Computed values

formula  case  theory  remark  result
an isolated pair of neutral Zr and Lu atoms  lowest electronic state found, head-on collision, by centre-of-mass energy  scalar-relativistic LDA  not checked against measurements  minimum interatomic separation R_min in a collision at 1 eV 1.856 Å; minimum interatomic separation R_min in a collision at 3 eV 1.773 Å; minimum interatomic separation R_min in a collision at 10 eV 1.616 Å; minimum interatomic separation R_min in a collision at 30 eV 1.412 Å; minimum interatomic separation R_min in a collision at 100 eV 1.156 Å; minimum interatomic separation R_min in a collision at 300 eV 0.927 Å
gas-phase dissociative ionization e⁻ + SiF3(OMe) → SiF3 + OCH3⁺ (rearranged) + 2 e⁻  -  CCSD(T)//ωB97X-D3(BJ)  not checked against measurements  thermochemical threshold at 0 K 12.63 eV
the gas-phase dissociative ionization e⁻ + InMe(NH2)2 → In(NH2)2⁺ + CH3 + 2 e⁻  -  r²SCAN-D4//ωB97X-D3(BJ)  not checked against measurements  thermochemical threshold at 0 K 9.18 eV
HCl on a free-standing WSe₂ monolayer  coverage 0.66 per nm², intact  RPA@PBEsol//r²SCAN+rVV10  not checked against measurements  E_slab+ads − E_slab − E_ads,free -0.10 eV
a-InGaZnO (In:Ga:Zn = 1:3:2)  Ga atom (bonded to 4 O at 1.85 to 2.00 Å), defect-free, quenched sample 2  r2SCAN  such values missed their lab check; a learned potential made the glass  C_Q(⁷¹Ga) 23.2 MHz; quadrupolar asymmetry parameter ηQ 0.75
pre-abstraction complex for TiI₄ + SiH₃ → TiI₃ + SiH₃I (gas phase)  doublet  r²SCAN-D4//ωB97X-D3(BJ)  not checked against measurements  relative enthalpy at 298 K (vs. separated reactants) -2.5 kJ mol⁻¹
amorphous SiO₂ with 4.1 × 10¹⁴ OH groups/cm²  reaction O-H* + SiH3Me → O-SiH2Me* + H2 (first ligand exchange), 1.45 nm² cell  r²SCAN+rVV10  one patch of a glass that a learned potential made  H-H distance at the transition state (a bond that the reaction forms) 1.03 Å; saddle-point distance R(Si···O) of the bond formed in the reaction 1.84 Å; saddle-point distance R(H···O) of the bond formed in the reaction 1.44 Å; O-H distance at the transition state (a bond that the reaction breaks, shorter of two) 1.06 Å; O-H distance at the transition state (a bond that the reaction breaks, longer of two) 1.18 Å; saddle-point distance R(Si···H) of the bond broken in the reaction 1.72 Å
low-density a-InGaZnO₄ (ρ = 5.24 g/cm³)  11 O atoms (those within 4 Å of the defect) at an O vacancy holding two H (charge 0; as two H on metals; the missing O was bonded to 2 Ga and 1 Zn; nearest metals Zn at 1.7 Å, Ga at 2.0 Å, Ga at 2.7 Å, Zn at 2.8 Å and Zn at 3.5 Å)  r2SCAN  not checked against measurements; a learned potential made the glass; includes a lasting rearrangement of the glass  mean O 1s binding energy shift in the initial-state approximation, relative to the same atoms without the defect 0.08 eV
Ir(111) under 1.5% of biaxial tension  -  r²SCAN+rVV10  the program warned about an electronic state  vacuum work function 5.58 eV
Ti on Ir(100) in pseudomorphic registry  -  RPBE  the same calculation in r2SCAN+rVV10 missed its lab check on wetting  formation energy per atom of monolayer 1 relative to the unstrained bulk metal (negative = wetting) -0.96 eV; energy per atom to add ML 2, referenced to strain-free bulk metal 0.00 eV; energy per atom to add ML 3, referenced to strain-free bulk metal 0.00 eV; change in surface energy on adding the first monolayer, relative to the bulk metal -2.03 J/m2; −E_ads per atom for the first monolayer, relative to free atoms (positive = bound) 5.77 eV; energy cost per atom of placing the first monolayer in the second layer, with the substrate's top layer above it -0.94 eV
an isolated pair of neutral Pt and Bi atoms  lowest electronic state found, relative to the separate atoms  scalar-relativistic PBE0  not checked against measurements  two-body interaction energy at 0.45 Å separation 8353.5 eV; two-body interaction energy at 0.5 Å separation 5824.4 eV; two-body interaction energy at 0.6 Å separation 3079.2 eV; two-body interaction energy at 0.7 Å separation 1749.0 eV; two-body interaction energy at 0.8 Å separation 1033.8 eV; two-body interaction energy at 0.9 Å separation 632.3 eV
amorphous Al₂O₃ with 7.2×10¹⁴ OH/cm²  reaction O-H* + MoOCl4 → O-MoOCl3* + HCl at a full inhibitor layer of acetylacetone (enol) (bound by Hacac + OH* → C5H7O2* + H2O; 3.6 per nm²), 1.11 nm² cell  r²SCAN+rVV10  not checked against measurements; from a constrained structure, not a true saddle; one patch of a glass that a learned potential made; the slab has a lower form  ΔE‡ relative to the separated reactants 1.18 eV; ΔE‡ shift of the TS level by the inhibitor (inhibited − uninhibited, best site on each) 2.45 eV
hcp Ru(0001) / 3 atomic planes of Ta-terminated rock-salt TaN(111) / CsCl-type RuAl(110) junction  listed from the bottom up, matched at 21:16:11 surface cells, strained by up to 2.7%, each crystal's close-packed rows turned from the last one's by 11° then 11°  r2SCAN  this method missed its lab check; an idealized interface; it has moments that may be an artifact  Wad of the Ru(bottom)/TaN interface 5.74 J/m2; Wad between TaN and the overlying RuAl 5.10 J/m2
reaction of NbI₅ with SiH₄ to form Nb(SiH₃)I₄ and HI in the gas phase  -  PW6B95-D3(BJ)//ωB97X-D3(BJ)  not checked against measurements  enthalpy of reaction at 298 K 83.6 kJ mol⁻¹
Mo(110) with one threefold-site O atom per two top-layer Mo atoms (2×1 periodicity)  surface O atom (bonded to 3 Mo, and to Si of the adsorbate; 0.2 Å above the adsorbate-free surface's top heavy atom; one of 2 alike) beside reacted trisilylamine (split into H6NSi3 (on Mo and O) and 3 × H (on Mo)), coverage 0.89 per nm²  r²SCAN on r²SCAN+rVV10 geometries  other products may be lower  O Bader charge (ground state) -1.42 e; final-state Bader charge of O, including the core-hole charge -0.91 e; initial-state O 1s CLS range over like atoms (max − min) 0.05 eV
hydrogen interstitial defect in amorphous In-Ga-Zn oxide of metal composition In:Ga:Zn = 2:1:2  mean over sites  HISS  a learned potential made the glass; not checked against measurements; in r2SCAN it would probably ionise first at some sites  min. hopping barrier (single hop), H moving among metals, charge state -1 0.95 eV